C10H2I2O2S2 (P21/c); r²SCAN+rVV10; calculated minimum direct band gap with spin-orbit coupling 1.05 eV
C12H34Cl2N4O2P2Pt (P-1); r²SCAN+rVV10; calculated minimum direct band gap with spin-orbit coupling 4.41 eV